DFT results

compound	symmetry	system	method	computed energy band gap [eV]
Sn3SiGe4	P-43m, cubic	-	LAK	0.4
Li2BiAsO6	R3, rhombohedral	-	DFT-PBE	1.8
calcite-type ScBO3	R-3c, rhombohedral	-	GW (G0W0 from PBE)	7.0
ScAlN2	P-6m2, hexagonal	under +3% shear between [1-100] and [0001]	B3LYP	3.5